Simulation summary

InGaZnO₄ (amorphous, quench rate = 270 K/ps), O atom (bonded to 1 In, 1 Ga and 1 Zn; 3.47 Å from the defect) at interstitial H (charge +1; as a hydroxyl; nearest metals Ga at 2.3 Å, Zn at 2.5 Å, Zn at 2.6 Å, Ga at 2.6 Å and Zn at 2.8 Å)
functional: LAK on r²SCAN geometries
remark: such values missed their lab check; a learned potential made the glass; includes a lasting rearrangement of the glass
nuclear quadrupole coupling constant C_Q of ¹⁷O: 4.11 MHz

a-In–Ga–Zn–O with cation ratio In:Ga:Zn = 1:3:6, O atom (bonded to 1 In, 1 Ga and 2 Zn; 3.83 Å from the defect) at an O vacancy (charge 0; the missing O was bonded to 1 In, 2 Ga and 1 Zn; nearest metals Ga at 1.7 Å, Ga at 1.7 Å, Zn at 1.8 Å, In at 2.7 Å and Ga at 3.2 Å)
functional: HSE06 on r²SCAN geometries
remark: such values missed their lab check; a learned potential made the glass
nuclear quadrupole coupling constant C_Q of ¹⁷O: -3.24 MHz

amorphous In-Ga-Zn oxide (In:Ga:Zn = 4:2:3), O atom (neighbours In at 2.08 Å (which has 4 O), In at 2.09 Å (5 O), In at 2.21 Å (6 O); 2.28 Å from the defect) at an O vacancy (charge +2; the missing O was bonded to 4 In; nearest metals In at 2.3 Å, In at 2.3 Å, In at 2.6 Å, In at 2.6 Å and In at 3.3 Å)
functional: LAK on r²SCAN geometries
remark: such values missed their lab check; a learned potential made the glass
nuclear quadrupole coupling constant C_Q of ¹⁷O: 4.84 MHz
ηQ: 0.78

In₂O₃ in the amorphous phase, O atom (bonded to 4 In at 2.13 to 2.34 Å), non-defective cell, melt-quench realization 1
functional: LAK on r²SCAN geometries
remark: such values missed their lab check; a learned potential made the glass
nuclear quadrupole coupling constant C_Q of ¹⁷O: -1.94 MHz

a-In–Ga–Zn–O with cation ratio In:Ga:Zn = 1:3:2, O atom (bonded to 1 In, 2 Ga and 1 Zn at 1.94 to 2.09 Å), non-defective cell, melt-quench realization 7
functional: LAK on r²SCAN geometries
remark: such values missed their lab check; a learned potential made the glass
nuclear quadrupole coupling constant C_Q of ¹⁷O: 1.47 MHz

non-crystalline In-Zn oxide of metal composition In:Zn = 5:1, O atom (neighbours In at 2.09 Å (which has 4 O), In at 2.13 Å (4 O), In at 2.26 Å (6 O), In at 2.34 Å (6 O); 2.61 Å from the defect) at an O vacancy (charge +2; the missing O was bonded to 3 In and 1 Zn; nearest metals Zn at 2.5 Å, In at 2.6 Å, In at 2.7 Å, In at 2.7 Å and In at 3.0 Å)
functional: LAK on r²SCAN geometries
remark: such values missed their lab check; a learned potential made the glass
nuclear quadrupole coupling constant C_Q of ¹⁷O: -1.94 MHz
ηQ: 0.69

a-In–Ga–Zn–O with cation ratio In:Ga:Zn = 3:2:1, O atom (bonded to 2 In and 2 Ga; 2.47 Å from the defect) at an O vacancy holding two H (charge 0; as two H on metals; the missing O was bonded to 2 In and 1 Zn; nearest metals In at 2.0 Å, Zn at 2.3 Å, In at 2.4 Å, Ga at 2.8 Å and Ga at 3.4 Å)
functional: HSE06 on r²SCAN geometries
remark: such values missed their lab check; a learned potential made the glass
nuclear quadrupole coupling constant C_Q of ¹⁷O: -3.05 MHz

a-In–Ga–Zn–O with cation ratio In:Ga:Zn = 2:1:3, O atom (bonded to 1 In, 1 Ga and 2 Zn; 3.33 Å from the defect) at an O vacancy holding one H (charge +1; as H on metal; the missing O was bonded to 2 In and 1 Zn; nearest metals Zn at 1.8 Å, In at 2.0 Å, In at 2.3 Å, In at 3.3 Å and Zn at 3.5 Å)
functional: LAK on r²SCAN geometries
remark: such values missed their lab check; a learned potential made the glass
nuclear quadrupole coupling constant C_Q of ¹⁷O: -1.33 MHz

amorphous Ga-Zn oxide (Ga:Zn = 2:1), O atom (bonded to 2 Ga and 1 Zn; 2.58 Å from the defect) at an O vacancy holding one H (charge -1; as H on metal; the missing O was bonded to 3 Ga; nearest metals Ga at 1.4 Å, Ga at 1.6 Å, Ga at 2.2 Å, Ga at 3.4 Å and Zn at 3.4 Å)
functional: r²SCAN
remark: such values missed their lab check; a learned potential made the glass; metals trap two of the electrons, and in HSE06 such forms are almost never as stable as charge +1
nuclear quadrupole coupling constant C_Q of ¹⁷O: 5.83 MHz
ηQ: 0.37

a-In–Ga–Zn–O with cation ratio In:Ga:Zn = 10:1:1, O atom (bonded to 4 In at 2.09 to 2.28 Å), non-defective cell, melt-quench realization 1
functional: r²SCAN with semicore states
remark: such values missed their lab check; a learned potential made the glass
nuclear quadrupole coupling constant C_Q of ¹⁷O: -2.70 MHz

a-In–Ga–Zn–O with cation ratio In:Ga:Zn = 1:1:4, O atom (bonded to 4 Zn; 2.94 Å from the defect) at interstitial H (charge -1; as a hydroxyl; nearest metals Ga at 2.4 Å, Zn at 2.5 Å, Zn at 2.6 Å, Ga at 2.8 Å and Ga at 3.0 Å)
functional: HSE06 on r²SCAN geometries
remark: such values missed their lab check; a learned potential made the glass; it may ionize in a larger cell; metals trap two of the electrons, and in HSE06 such forms are almost never as stable as charge +1
nuclear quadrupole coupling constant C_Q of ¹⁷O: -2.63 MHz

a-In–Ga–Zn–O with cation ratio In:Ga:Zn = 1:4:1, O atom (bonded to 2 In and 1 Zn at 1.97 to 2.15 Å), non-defective cell, melt-quench realization 1
functional: LAK on r²SCAN geometries
remark: such values missed their lab check; a learned potential made the glass; the sign means little, as η is near 1
nuclear quadrupole coupling constant C_Q of ¹⁷O: -3.70 MHz

a-In–Ga–Zn–O with cation ratio In:Ga:Zn = 2:3:1, O atom (bonded to 1 Ga and 3 Zn at 1.83 to 2.19 Å), non-defective cell, melt-quench realization 2
functional: LAK on r²SCAN geometries
remark: such values missed their lab check; a learned potential made the glass; the sign means little, as η is near 1
nuclear quadrupole coupling constant C_Q of ¹⁷O: -2.36 MHz

a-In–Ga–Zn–O with cation ratio In:Ga:Zn = 1:1:2, O atom (bonded to 1 In, 1 Ga and 2 Zn at 1.91 to 2.15 Å) (the higher in coupling of 2 such), non-defective cell, melt-quench realization 4
functional: r²SCAN
remark: such values missed their lab check; a learned potential made the glass
nuclear quadrupole coupling constant C_Q of ¹⁷O: 2.45 MHz
ηQ: 0.76

Ga₂O₃ in the amorphous phase, O atom (bonded to 3 Ga; 2.53 Å from the defect) at an O vacancy holding one H (charge -1; as H on metal; the missing O was bonded to 3 Ga; nearest metals Ga at 1.8 Å, Ga at 1.9 Å, Ga at 2.4 Å, Ga at 3.3 Å and Ga at 3.6 Å)
functional: r²SCAN
remark: such values missed their lab check; a learned potential made the glass; metals trap two of the electrons, and in HSE06 such forms are almost never as stable as charge +1
nuclear quadrupole coupling constant C_Q of ¹⁷O: 6.58 MHz
ηQ: 0.25

amorphous In-Ga-Zn oxide (In:Ga:Zn = 5:1:3), O atom (bonded to 2 In and 2 Zn at 1.89 to 2.30 Å), defect-free, quenched sample 1
functional: r²SCAN
remark: such values missed their lab check; a learned potential made the glass
nuclear quadrupole coupling constant C_Q of ¹⁷O: -2.31 MHz
ηQ: 0.87

amorphous In-Ga-Zn oxide (In:Ga:Zn = 3:1:1), O atom (bonded to 2 In, 1 Ga and 1 Zn; 3.28 Å from the defect) at interstitial H (charge -1; as H on metal; nearest metals Zn at 1.7 Å, In at 1.9 Å, In at 3.0 Å, In at 3.3 Å and Ga at 3.4 Å)
functional: r²SCAN
remark: such values missed their lab check; a learned potential made the glass; usually not the lowest form at this charge
nuclear quadrupole coupling constant C_Q of ¹⁷O: -2.20 MHz
ηQ: 0.58

non-crystalline In-Ga oxide of metal composition In:Ga = 2:1, O atom (bonded to 3 In and 1 Ga at 2.04 to 2.24 Å), non-defective cell, melt-quench realization 2
functional: r²SCAN
remark: such values missed their lab check; a learned potential made the glass; the sign means little, as η is near 1
nuclear quadrupole coupling constant C_Q of ¹⁷O: 2.29 MHz
ηQ: 0.94

non-crystalline In-Zn oxide of metal composition In:Zn = 1:3, O atom (bonded to 1 In and 3 Zn at 1.96 to 2.14 Å), non-defective cell, melt-quench realization 2
functional: r²SCAN with semicore states
remark: such values missed their lab check; a learned potential made the glass
nuclear quadrupole coupling constant C_Q of ¹⁷O: -1.35 MHz

amorphous In-Ga-Zn oxide (In:Ga:Zn = 2:1:2), O atom (bonded to 1 In, 1 Ga and 1 Zn; 3.71 Å from the defect) at an O vacancy (charge 0; the missing O was bonded to 3 In; nearest metals In at 1.8 Å, In at 1.9 Å, In at 2.5 Å, In at 3.2 Å and Zn at 3.5 Å)
functional: HSE06 on r²SCAN geometries
remark: such values missed their lab check; a learned potential made the glass
nuclear quadrupole coupling constant C_Q of ¹⁷O: 4.04 MHz

non-crystalline In-Zn oxide of metal composition In:Zn = 1:2, O atom (bonded to 2 In and 1 Zn; to 2 In and 2 Zn without the defect; 3.46 Å from the defect) at an O vacancy holding one H (charge +1; as H on metal; the missing O was bonded to 1 In and 2 Zn; nearest metals Zn at 1.9 Å, In at 2.0 Å, Zn at 2.0 Å, In at 3.2 Å and Zn at 3.3 Å)
functional: r²SCAN
remark: such values missed their lab check; a learned potential made the glass
nuclear quadrupole coupling constant C_Q of ¹⁷O: 5.46 MHz
ηQ: 0.88

a-In–Ga–Zn–O with cation ratio In:Ga:Zn = 2:1:1, O atom (bonded to 3 In and 1 Zn at 2.04 to 2.16 Å), non-defective cell, melt-quench realization 2
functional: r²SCAN
remark: such values missed their lab check; a learned potential made the glass
nuclear quadrupole coupling constant C_Q of ¹⁷O: -3.37 MHz
ηQ: 0.84

non-crystalline Ga-Zn oxide of metal composition Ga:Zn = 1:5, O atom (bonded to 1 Ga and 3 Zn; to 1 Ga and 2 Zn without the defect; 3.06 Å from the defect) at interstitial H (charge -1; as a hydroxyl; nearest metals Zn at 2.5 Å, Zn at 2.6 Å, Zn at 2.7 Å, Zn at 3.0 Å and Zn at 3.0 Å)
functional: HSE06 on r²SCAN geometries
remark: such values missed their lab check; a learned potential made the glass; it may ionize in a larger cell; metals trap two of the electrons, and in HSE06 such forms are almost never as stable as charge +1
nuclear quadrupole coupling constant C_Q of ¹⁷O: -2.83 MHz